Computed values

| Formula | Case | Theory | Remark | Result |
|---|---|---|---|---|
| homogeneous gas reaction SnCl₂ + SiCl₂ → Sn(SiCl₃)Cl (bond insertion) | - | ωB97M-V//ωB97X-D3(BJ) | - | reaction enthalpy at 298 K -97.5 kJ/mol; Gibbs energy of reaction at 100 °C and 1 bar -37.2 kJ/mol; Gibbs energy of reaction at 200 °C and 1 bar -19.9 kJ/mol; Gibbs energy of reaction at 300 °C and 1 bar -2.6 kJ/mol; Gibbs energy of reaction at 400 °C and 1 bar 14.6 kJ/mol |
| the gas-phase ligand exchange PtH(CH3)2Cp + BH3 → PtH2(CH3)Cp + BH2CH3 | - | r2SCAN-D4//ωB97X-D3(BJ) | not checked against measurements | reaction enthalpy at 298 K -79.2 kJ/mol |
| the gas-phase reaction MoOCl4 + SiH3OSiOSiH3 → MoO(SiCl(OSiH3)2)Cl3 | second reactant: a molecular model of a twofold Si, which is a silylene; surface modeled: silica | r2SCAN-D4//ωB97X-D3(BJ) | not checked against measurements | reaction enthalpy at 298 K -212.7 kJ/mol |
| gas-phase formation of Ta(OH)₂Cl₃ and HCl from Ta(OH)Cl₄ and H₂O by protonolysis | - | ωB97M-V//ωB97X-D3(BJ) | this method missed its lab check on transition metals' reaction enthalpies | reaction enthalpy at 298 K -6.5 kJ/mol; Gibbs energy of reaction at 100 °C and 1 bar -6.6 kJ/mol; Gibbs energy of reaction at 200 °C and 1 bar -6.8 kJ/mol; Gibbs energy of reaction at 300 °C and 1 bar -7.0 kJ/mol; Gibbs energy of reaction at 400 °C and 1 bar -7.3 kJ/mol |